DFT results

We ran r2SCAN+rVV10 on C28H26N2Te2 (P-1, triclinic) and found that its conduction-band density-of-states effective mass is 3.1 m₀, its NC (300 K) is 1.4e+20 per cm³, its energy offset of the second conduction band from the first is 1.51 eV, its effective mass (holes) is 2.5 m₀, its density of states effective mass of holes is 3.1 m₀ and its effective density of states in the valence band at room temperature is 1.3e+20 per cm³.

We ran r2SCAN+rVV10 on Na2CaOsCl8 (P2/m, monoclinic) and found that its conduction-band density-of-states effective mass is 14 m₀, its NC (300 K) is 1.3e+21 per cm³, its energy separation to the next conduction band of the same spin is 0.02 eV, its effective mass (holes) is 39 m₀, its density of states effective mass of holes is 13 m₀ and its effective density of states in the valence band at room temperature is 1.2e+21 per cm³.

When Zr2ON2 (P1) is calculated with r²SCAN, the conduction-band density-of-states effective mass is 0.74 m₀, the NC (300 K) is 1.6e+19 per cm³, the energy offset of the second conduction band from the first is 0.62 eV, the effective mass (holes) is 1.7 m₀, the density of states effective mass of holes is 3.1 m₀ and the effective density of states in the valence band at room temperature is 1.3e+20 per cm³.

We ran r2SCAN+rVV10 on Sr(ClO4)2·9H2O (Cmcm) and found that its conduction-band density-of-states effective mass is 0.54 m₀, its NC (300 K) is 1e+19 per cm³, its energy offset of the second conduction band from the first is 1.36 eV, its effective mass (holes) is 19 m₀, its density of states effective mass of holes is 16 m₀ and its effective density of states in the valence band at room temperature is 1.5e+21 per cm³.

When C14H15NO3 (P2_1, monoclinic) is calculated with r2SCAN+rVV10, the conduction-band density-of-states effective mass is 6.4 m₀, the NC (300 K) is 4.1e+20 per cm³, the energy offset of the second conduction band from the first is 0.03 eV, the effective mass (holes) is 12 m₀, the density of states effective mass of holes is 6.6 m₀ and the effective density of states in the valence band at room temperature is 4.3e+20 per cm³.

When LiYMg2S4 (P2/m) is calculated with r²SCAN, the conduction-band density-of-states effective mass is 0.83 m₀, the NC (300 K) is 1.9e+19 per cm³, the energy offset of the second conduction band from the first is 2.01 eV, the effective mass (holes) is 0.94 m₀, the density of states effective mass of holes is 1.2 m₀ and the effective density of states in the valence band at room temperature is 3.4e+19 per cm³.

When ZnMnTeSe (R3m) is calculated with r2SCAN+rVV10, the conduction-band density-of-states effective mass is 3.2 m₀, the NC (300 K) is 1.4e+20 per cm³, the energy separation to the next conduction band of the same spin is 0.14 eV, the effective mass (holes) is 0.60 m₀, the density of states effective mass of holes is 1.1 m₀ and the effective density of states in the valence band at room temperature is 2.7e+19 per cm³.

We ran r2SCAN+U on kagome-staircase Ni3V2O8 and found that its conduction-band density-of-states effective mass is 5.9 m₀, its NC (300 K) is 3.6e+20 per cm³, its energy separation to the next conduction band of the same spin is 0.00 eV, its energy of the opposite-spin conduction band minimum above the CBM is 0.03 eV, its effective mass (holes) is 4.2 m₀ and its density of states effective mass of holes is 3.0 m₀.